SnZnO2 (P-6m2) / DFT (PBE) (remark: doubtful: the cell is unstable against strain in DFT) / elastic constant C11: 85.63 GPa / elastic constant C12: 123.6 GPa / elastic constant C13: 69.66 GPa / elastic constant C33: 114.5 GPa / elastic constant C44: 26.80 GPa